Compound  Space group  System  experiment  Method  Result
BaSrPb2S4  P2/m  -  -  DFT-r2SCAN  density 5.573 g cm⁻³; mean NN distance 3.032 angstrom; lattice parameter along the a axis 7.476 angstrom; b-axis length 4.326 angstrom; lattice parameter c 7.501 angstrom; lattice angle β of the conventional cell 109.5 deg
cubic yttrium copper oxide YCuO₃  Pm3̄m, No. 221  -  -  DFT-PBEsol  density 6.388 g cm⁻³; mean NN distance 2.022 angstrom; lattice parameter along the a axis 3.735 angstrom; average distance from the Y site to its 12 nearest neighbors 2.641 angstrom
Li2HgSiSSe3  Cm  -  -  DFT-PBEsol  density 4.638 g cm⁻³; mean NN distance 2.320 angstrom; lattice parameter along the a axis 7.963 angstrom; b-axis length 8.065 angstrom; lattice parameter c 6.918 angstrom; lattice angle β of the conventional cell 124.5 deg
rock-salt cadmium(II) telluride  -  biaxial ε∥ = +1.5%, (110) plane  unstrained CdTe (sphalerite, F-43m): density 5.8569 g/cm³ (298 K, X-ray density)  DFT-r2SCAN  density 6.967 g cm⁻³; mean NN distance 3.044 angstrom; shortest Cd–neighbor distance in the first coordination shell 3.044 angstrom; longest Cd bond length in the first coordination shell 3.088 angstrom; strain perpendicular to the (110) plane -1.405 %
monoclinic Sn₂Zn₂SeTe₃  Cm, No. 8  -  -  DFT-PBEsol  density 6.508 g cm⁻³; mean NN distance 2.734 angstrom; lattice parameter along the a axis 13.80 angstrom; b-axis length 4.086 angstrom; lattice parameter c 7.542 angstrom; lattice angle β of the conventional cell 95.36 deg
trigonal HgGeTeO₆  P312, No. 149  -  -  DFT-r2SCAN  density 7.371 g cm⁻³; mean NN distance 1.961 angstrom; lattice parameter along the a axis 5.084 angstrom; lattice parameter c 5.000 angstrom; average distance from the Hg site to its 6 nearest neighbors 2.393 angstrom
tetragonal intermetallic Li₃MgV₂Pd₁₈  I4mm, No. 107  -  -  DFT-r2SCAN  density 9.800 g cm⁻³; mean NN distance 2.717 angstrom; lattice parameter along the a axis 5.486 angstrom; lattice parameter c 23.22 angstrom; average distance from the V site to its 12 nearest neighbors 2.724 angstrom
monoclinic BaAs₂H₈  C2/m, No. 12  -  -  r2SCAN+D3(BJ)  density 2.969 g cm⁻³; mean NN distance 1.780 angstrom; lattice parameter along the a axis 11.98 angstrom; b-axis length 4.335 angstrom; lattice parameter c 6.900 angstrom; lattice angle β of the conventional cell 112.8 deg
tetragonal nickel gallium phosphide Ni₅GaP  P4/mmm, No. 123  -  -  DFT-r2SCAN  density 8.310 g cm⁻³; mean NN distance 2.301 angstrom; lattice parameter along the a axis 3.576 angstrom; lattice parameter c 6.159 angstrom; average Ni-site bond length (first coordination sphere) 2.399 angstrom
monoclinic chromium nickel phosphide Cr₃NiP₄  Cc, No. 9  -  -  DFT-PBEsol  density 5.944 g cm⁻³; mean NN distance 2.268 angstrom; lattice parameter along the a axis 6.122 angstrom; b-axis length 10.47 angstrom; lattice parameter c 6.641 angstrom; lattice angle β of the conventional cell 117.3 deg
monoclinic barium molybdenum sulfide Ba₃MoS₆  C2/m, No. 12  -  -  DFT-PBEsol  density 4.335 g cm⁻³; mean NN distance 2.574 angstrom; lattice parameter along the a axis 11.86 angstrom; b-axis length 6.898 angstrom; lattice parameter c 7.602 angstrom; lattice angle β of the conventional cell 120.4 deg
monoclinic Ti₃B₂O  C2/c, No. 15  -  -  DFT-r2SCAN  density 4.665 g cm⁻³; mean NN distance 2.190 angstrom; lattice parameter along the a axis 5.439 angstrom; b-axis length 9.367 angstrom; lattice parameter c 5.376 angstrom; lattice angle β of the conventional cell 109.6 deg
BaLuP2O8  P-3m1  -  -  DFT-PBEsol  density 4.482 g cm⁻³; mean NN distance 1.701 angstrom; lattice parameter along the a axis 5.344 angstrom; lattice parameter c 7.523 angstrom; average distance from the Lu site to its 6 nearest neighbors 2.166 angstrom
orthorhombic La₂Pd₂AlInGa₄  Pmm2, No. 25  -  -  DFT-r2SCAN  density 7.271 g cm⁻³; mean NN distance 2.660 angstrom; lattice parameter along the a axis 4.367 angstrom; b-axis length 4.379 angstrom; lattice parameter c 10.88 angstrom; average distance from the Pd site to its 5 nearest neighbors 2.535 angstrom
tetragonal ordered In₀.₅Ga₀.₅Te  I4cm, No. 108  -  -  DFT-PBEsol  density 6.359 g cm⁻³; mean NN distance 2.818 angstrom; lattice parameter along the a axis 8.304 angstrom; lattice parameter c 6.661 angstrom; shortest distance between gallium and a neighbouring atom 2.651 angstrom
orthorhombic platinum copper silicide Pt₂CuSi  Fmmm, No. 69  -  -  DFT-r2SCAN  density 14.63 g cm⁻³; mean NN distance 2.488 angstrom; lattice parameter along the a axis 7.246 angstrom; b-axis length 7.532 angstrom; lattice parameter c 8.014 angstrom; average distance from the Cu site to its 2 nearest neighbors 2.453 angstrom
tetragonal intermetallic Hf₃Ru₂Ni  I4/mmm, No. 139  ordered I4/mmm structure with 67% unlike-atom pairs  -  DFT-r2SCAN  density 13.29 g cm⁻³; mean NN distance 2.779 angstrom; lattice parameter along the a axis 4.538 angstrom; lattice parameter c 19.32 angstrom
trigonal gallium tin oxide GaSnO₃  P3̄1m, No. 162  -  -  DFT-r2SCAN  density 5.315 g cm⁻³; mean NN distance 1.979 angstrom; lattice parameter along the a axis 5.122 angstrom; lattice parameter c 6.503 angstrom; average distance from the Ga site to its 6 nearest neighbors 1.978 angstrom
trigonal scandium gallium aluminum oxide ScGaAl₂O₆  P3̄m1, No. 164  -  -  DFT-PBEsol  density 4.405 g cm⁻³; mean NN distance 1.903 angstrom; lattice parameter along the a axis 3.146 angstrom; lattice parameter c 11.64 angstrom; average distance from the Ga site to its 6 nearest neighbors 2.057 angstrom
orthorhombic molybdenum tin selenide MoSnSe₄  Imm2, No. 44  -  -  r2SCAN+rVV10  density 5.981 g cm⁻³; mean NN distance 2.606 angstrom; lattice parameter along the a axis 3.671 angstrom; b-axis length 5.383 angstrom; lattice parameter c 14.91 angstrom; average distance from the Mo site to its 8 nearest neighbors 2.699 angstrom
orthorhombic monogermane  P2₁2₁2₁, No. 19  -  -  r2SCAN+rVV10  density 2.056 g cm⁻³; mean NN distance 1.523 angstrom; shortest distance between germanium and a neighbouring atom 1.522 angstrom
orthorhombic Ga₅NP₄  Imm2, No. 44  -  -  DFT-r2SCAN  density 4.437 g cm⁻³; mean NN distance 2.204 angstrom; lattice parameter along the a axis 3.725 angstrom; b-axis length 18.71 angstrom; lattice parameter c 5.225 angstrom; average distance from the P site to its 4 nearest neighbors 2.341 angstrom
TaWN  P4/nmm  -  -  DFT-r2SCAN  density 16.80 g cm⁻³; mean NN distance 2.200 angstrom; lattice parameter along the a axis 3.085 angstrom; lattice parameter c 7.872 angstrom; average W-site bond length (first coordination sphere) 2.195 angstrom
hexagonal intermetallic Mo₂Cu₃Ni₃  P6̄m2, No. 187  -  -  DFT-r2SCAN  density 9.552 g cm⁻³; mean NN distance 2.541 angstrom; lattice parameter along the a axis 5.176 angstrom; lattice parameter c 4.185 angstrom; average distance from the Cu site to its 12 nearest neighbors 2.582 angstrom
hexagonal molybdenum ruthenium silicide MoRuSi  P6̄m2, No. 187  -  -  DFT-r2SCAN  density 8.957 g cm⁻³; mean NN distance 2.523 angstrom; lattice parameter along the a axis 4.151 angstrom; lattice parameter c 2.796 angstrom; average distance from the Si site to its 3 nearest neighbors 2.397 angstrom
tetragonal Li₂TeS₄  I4̄2m, No. 121  -  -  r2SCAN+rVV10  density 2.680 g cm⁻³; mean NN distance 2.368 angstrom; lattice parameter along the a axis 6.320 angstrom; average distance from the Te site to its 4 nearest neighbors 2.300 angstrom
Pb2ZrO4  I4/mmm  -  -  DFT-HSE06  density 8.631 g cm⁻³; mean NN distance 2.159 angstrom; lattice parameter along the a axis 4.141 angstrom; lattice parameter c 12.78 angstrom; average distance from the Pb site to its 9 nearest neighbors 2.824 angstrom
beta-NiMn  -  uniaxial [001] strain of -1%  -  DFT-PBEsol  density 7.984 g cm⁻³; mean NN distance 2.485 angstrom; shortest Mn–neighbor distance in the first coordination shell 2.485 angstrom; longest Mn bond length in the first coordination shell 2.485 angstrom; average lateral strain 0.515 %
cubic intermetallic CuAg₇  Fm3̄m, No. 225  biaxial ε∥ = +1%, (100) plane  -  DFT-r2SCAN  density 10.09 g cm⁻³; mean NN distance 2.842 angstrom; shortest Ag–neighbor distance in the first coordination shell 2.842 angstrom; longest Ag bond length in the first coordination shell 2.895 angstrom; strain perpendicular to the (100) plane -0.844 %
tetragonal silver strontium tin selenide Ag₂SrSnSe₄  I4̄2m, No. 121  -  -  DFT-r2SCAN  density 5.659 g cm⁻³; mean NN distance 2.676 angstrom; lattice parameter along the a axis 7.308 angstrom; lattice parameter c 8.109 angstrom; average distance from the Ag site to its 4 nearest neighbors 2.695 angstrom
CuTa4W5  P4/mmm  -  -  DFT-r2SCAN  density 17.43 g cm⁻³; mean NN distance 2.751 angstrom; lattice parameter along the a axis 3.239 angstrom; lattice parameter c 15.49 angstrom; average distance from the Cu site to its 8 nearest neighbors 2.655 angstrom
orthorhombic intermetallic Ir₂Rh₄Al₃Cd₃  Pmmm, No. 47  -  -  DFT-r2SCAN  density 11.36 g cm⁻³; mean NN distance 2.624 angstrom; lattice parameter along the a axis 3.017 angstrom; b-axis length 6.510 angstrom; lattice parameter c 9.040 angstrom; average distance from the Cd site to its 8 nearest neighbors 2.806 angstrom